DFT results

ilmenite FeTiO3 (space group R-3) by revPBE -> unit cell dimension a 5.109 angstrom, cell parameter along the c axis 14.310 angstrom; vs experiment: a = 5.09, c = 14.06 Å (E2_2)
BiCdO2Cl (space group P21/m) by HSEsol -> theoretical E_g^dir 4.28 eV